Simulation summary

At the vdW-DF3-opt1 level, orthorhombic HgMg2ZnSeTe3 (space group Amm2, no. 38) (remark: doubtful: it includes the strain energy of another functional's geometry) shows a formation enthalpy of -0.6 eV atom⁻¹.

At the HSE06 level, rhombohedral CsRbSn2O3 (space group R-3m, no. 166) shows a calculated min. direct gap of 1.795 eV.

According to GLLB-SC, tetragonal AlN (space group P42/mnm, no. 136) has a calculated E_gap of 6.2 eV. Experimentally, AlN (hexagonal) has a band gap of 6.2 eV (300 K, direct).

At the PBEsol level, tetragonal CdSiN2 (space group I-42d, no. 122) (+2.4% biaxial strain in the (001) plane, other dimensions held) (remark: without LO-TO splitting) shows an ω_max(Γ) of 851 cm-1.

At the PET-MAD-S 1.6 (machine-learned potential) level, ZnSe (-2% biaxial strain in the (110) plane) shows an average κ_L at 300 K of 24.34 W/mK and a direction-averaged lattice contribution to the thermal conductivity at 300 K with every element isotopically pure of 25.87 W/mK. When unstrained ZnSe (F-43m) is measured, the thermal conductivity is 18 W/(m K) (polycrystal, CVD).

According to PBEsol, BaSrMgTeO6 (space group Cm) has a volume of 13 A^3/atom.

According to PBEsol, ThTeF2 (space group Pmmn) has a volume of 19 A^3/atom.

At the HSE12s level, trigonal VInSbF6 (space group P3, no. 143) (+2% biaxial strain in the (0001) plane) shows a highest spin magnetic moment among all atomic sites of 2.420 μ_B.

According to HSE06, Cd4SiGeO8 (space group F-43m) has a calculated min. direct gap of 2.586 eV.

At the SevenNet-0 (machine-learned potential) level, YCoSi (space group P4/nmm) shows a lowest optical-branch frequency at the BZ center (negative for an imaginary mode) of 110.9 cm-1.

According to HSE03+SOC, tetragonal HfV2Ga4 (space group I4/mmm, no. 139) has a volume of 15 A^3/atom.

According to PBEsol, rhombohedral Hg3CdSe2Te2 (space group R3m, no. 160) has a lowest optical-branch frequency at the BZ center (negative for an imaginary mode) of 16.99 cm-1.